DFT results

Formula  Symmetry  System  Theory  Remark  Result
(101)-oriented WTi$_{2}$B$_{2}$ surface  P4/mbm  -  r2SCAN meta-GGA  -  surface energy 3.34 J/m²
HgZnS2  I-42d  -  r2SCAN meta-GGA  -  formation energy -0.59 eV per atom
AlInN$_{2}$  Pmc2$_{1}$  O interstitial defect  r2SCAN, against HSE06's band edges  -  defect's donor level, below the conduction-band bottom 1.84 eV; defect's acceptor level, above the valence-band top 2.40 eV; defect's deepest level, from the nearer band edge 0.66 eV
(111)-oriented CNSOF$_{5}$ surface  P$\bar{1}$  -  r2SCAN+rVV10  -  surface energy 0.13 J/m²
(110)-oriented Pt$_{3}$Ge surface  C2/m  -  r2SCAN meta-GGA  -  work function 5.38 eV
Mo$_{3}$Zn$_{2}$Rb$_{2}$O$_{12}$  P2$_{1}$/c  -  r2SCAN+U  -  net magnetic moment 0.00 μB per atom
Li2CuGe2  R-3m  -  r2SCAN meta-GGA  -  formation energy -0.13 eV per atom
Sb$_{4}$Se$_{2}$S  R$\bar{3}$m  -  r2SCAN+D4  -  bulk modulus 32 GPa
Mo24InSi7  Im-3  -  r2SCAN meta-GGA  -  density 9.16 g/cm³; energy above competing phases 24 meV/atom; cohesive energy 5.59 eV/atom; states at Fermi level 0.46 per eV per atom
Mn3Co2  P4132  -  r2SCAN meta-GGA  -  largest atomic moment 3.83 μB; magnetisation 1.91 T; size of the spin polarisation at Fermi level 21 %; lead of parallel spins over the best other order -26 meV per magnetic atom
Cu$_{3}$Pd$_{2}$Ca  P6/mmm  -  r2SCAN meta-GGA  -  net magnetic moment 0.00 μB per atom
EuCd  Pm-3m  -  r2SCAN meta-GGA  -  density 7.36 g/cm³; energy above competing phases -58 meV/atom; cohesive energy 2.02 eV/atom; states at Fermi level 0.72 per eV per atom
Sc$_{4}$SbS$_{3}$  P6$_{3}$/mmc  -  HSE06 hybrid DFT  -  calculated band gap 0.00 eV
In$_{3}$PdMg$_{6}$  P2$_{1}$/m  -  r2SCAN+rVV10  -  shear modulus 12 GPa; Young's modulus 33 GPa
(100)-oriented Ga$_{2}$In$_{3}$Co$_{2}$Hf$_{4}$ surface  P2/m  -  r2SCAN meta-GGA  -  surface energy 1.25 J/m²
RuGe63  P-43m  -  r2SCAN meta-GGA  -  density 5.33 g/cm³; energy above competing phases 30 meV/atom; cohesive energy 3.90 eV/atom
(010)-oriented UCd$_{3}$O$_{6}$ surface  P2$_{1}$/c  -  r2SCAN meta-GGA  -  surface energy 0.91 J/m²
Ta$_{2}$HfSi$_{6}$  C222  -  r2SCAN meta-GGA  -  net magnetic moment 0.00 μB per atom
CaAl2Si2-type Mg$_{2}$BaAs$_{2}$  P$\bar{3}$m1  -  r2SCAN meta-GGA  -  binding energy of a hydrogen-like donor 40.3 meV; orbital radius of a hydrogen-like donor 11.8 Å; static permittivity that screens a point charge 14.5
(211)-oriented perovskite strontium chromite surface  -  -  r2SCAN meta-GGA  -  adsorption energy of whole NH3 in r2SCAN -0.80 eV
(01$\bar{1}$1)-oriented V$_{2}$ScCs$_{3}$O$_{8}$ surface  P$\bar{3}$m1  -  r2SCAN+rVV10  a learned potential puts a cut that couldn't be used 0.10 J/m² lower  semilocal electron affinity 1.73 eV; semilocal ionisation energy 5.27 eV
AlZnSbTe  R3m  -  r2SCAN+rVV10  -  volume 29.0 Å³ per atom
V$_{3}$GaO$_{9}$  C2/c  -  HSE06 hybrid DFT  -  least vertical distance from the electrons' band to the next, near its edge, in HSE06, up to 5 eV 0.09 eV
calcium yttrium aluminate  R3m  -  r2SCAN meta-GGA  -  bulk modulus 140 GPa